Simulation summary

With DFT-HSE06, we obtain for SnScSe₃ (No. 36) a calculated SOC-corrected band gap of 0.00 eV.

Calculations on AgSc₂Se (No. 63) with DFT-r2SCAN yield a Bader volume averaged over Sc sites of 12.1 Å^3, a Bader volume averaged over Ag sites of 29.0 Å^3 and a Bader volume averaged over Se sites of 29.4 Å^3.